First-principles data

Task: estimate the PBEsol result for a (001)-oriented surface of zirconium oxide Zr2O (P42/mnm, #136) (8.1-Å-thick slab).
Answer: surface energy γ 1.96 J/m^2

Q: What does EAM (force field) give for the (11-20) surface of PtNi2Cu3 (P-6m2) (5.2 Å film)?
A: The surface energy γ is 2.05 J/m^2.

Task: estimate the r2SCAN+rVV10 result for a (111)-oriented surface of scandium chromium hydride Sc2CrH6 (Fm-3m, #225) (15.0-Å-thick slab) (remark: doubtful: it includes the strain energy of another functional's geometry).
Answer: surface energy γ 1.25 J/m^2

Task: estimate the LDA result for a (010)-oriented surface of silver tin selenide Ag2SnSe3 (Fdd2, #43) (6.4-Å-thick slab) (remark: doubtful: it includes the strain energy of another functional's geometry).
Answer: surface energy γ 0.46 J/m^2

Task: estimate the r2SCAN result for a (110)-oriented surface of CoPtCu intermetallic (P4mm, #99) (5.7-Å-thick slab).
Answer: surface energy γ 2.05 J/m^2

Task: estimate the LDA result for a (11-20)-oriented surface of NiAgCu2 intermetallic (R-3m, #166) (6.6-Å-thick slab) (remark: doubtful: it includes the strain energy of another functional's geometry).
Answer: surface energy γ 2.11 J/m^2

Q: What does CHGNet 0.3.0 (machine-learned potential) give for a (001)-oriented surface of uranium rhodium carbide U2RhC2 (I4/mmm, #139) (6.2-Å-thick slab)?
A: The surface energy γ is 1.64 J/m^2.

Task: estimate the r2SCAN result for the (11-20) In4PSb3 surface (R3m, #160) (4.5-Å-thick slab).
Answer: surface energy γ 0.37 J/m^2

Task: estimate the r2SCAN result for the (101) surface of Hf4TaN4 (I4/m) (11.4 Å film).
Answer: surface energy γ 2.60 J/m^2

Task: estimate the PET-OMAD-S (machine-learned potential) result for a (100)-oriented surface of SrMg2Ag4 intermetallic (I4/mmm, #139) (10.7-Å-thick slab).
Answer: surface energy γ 0.97 J/m^2

Q: What does r2SCAN+SOC give for the (001) NP-LaPdSn surface (7.9-Å-thick slab) (remark: doubtful: it includes the strain energy of another functional's geometry)?
A: The surface energy γ is 1.24 J/m^2.

Q: What does EAM (force field) give for a (11-20)-oriented surface of TiNiAl2 intermetallic (P3m1, #156) (8.4-Å-thick slab)?
A: The surface energy γ is 1.27 J/m^2.

Q: What does PBEsol give for a (100)-oriented surface of Zr2Rh2Ag intermetallic (P4/mbm, #127) (7.5-Å-thick slab)?
A: The surface energy γ is 2.04 J/m^2.

Task: estimate the MACE-MPA-0 (machine-learned potential) result for a (11-20)-oriented surface of Co3Cu2Al2 intermetallic (R3m, #160) (3.9-Å-thick slab).
Answer: surface energy γ 1.64 J/m^2

Task: estimate the optB86b-vdW result for a (0001)-oriented surface of TaZn3 intermetallic (P63/mmc, #194) (6.7-Å-thick slab) (remark: doubtful: it includes the strain energy of another functional's geometry).
Answer: surface energy γ 2.03 J/m^2

Task: estimate the PBEsol result for the (010) surface of BiTeS (C2/m) (6.4 Å film).
Answer: surface energy γ 0.47 J/m^2

Q: What does r2SCAN+D3(BJ)+SOC give for a (010)-oriented surface of barium silver bismuth selenide BaAgBiSe3 (P21/m, #11) (8.5-Å-thick slab) (remark: doubtful: it includes the strain energy of another functional's geometry)?
A: The surface energy γ is 0.59 J/m^2.

Q: What does HSE06 give for the (010) surface of CuIn2Se3Cl (Cm) (10.2 Å film)?
A: The surface energy γ is 0.37 J/m^2.

Q: What does r2SCAN+SOC give for a (001)-oriented surface of Ca8Mg2Rh intermetallic (C2/m, #12) (20.1-Å-thick slab) (remark: doubtful: it includes the strain energy of another functional's geometry)?
A: The surface energy γ is 0.53 J/m^2.

Q: What does WC give for the (100) HfGeO4 surface (P-421m, #113) (4.6-Å-thick slab) (remark: doubtful: it includes the strain energy of another functional's geometry)?
A: The surface energy γ is 1.15 J/m^2.

Q: What does r2SCAN give for the (100) surface of CdSn4Se5 (I4/m) (9.3 Å film)?
A: The surface energy γ is 0.25 J/m^2.

Task: estimate the r2SCAN+D3(BJ)-ATM result for the (110) zircon ScVO4 surface (4.8-Å-thick slab) (remark: doubtful: it includes the strain energy of another functional's geometry).
Answer: surface energy γ 0.99 J/m^2

Q: What does vdW-DF give for the (100) surface of LaVNiP2 (I-4m2) (7.6 Å film) (remark: doubtful: it includes the strain energy of another functional's geometry)?
A: The surface energy γ is 1.25 J/m^2.

Q: What does SevenNet-0 (machine-learned potential) give for the (10-10) surface of GaF3 (R-3c) (4.3 Å film) (remark: doubtful: the cells may differ in a second way, such as a distortion that only some of them made, so their differences needn't come from the stated change)?
A: The surface energy γ is 0.33 J/m^2.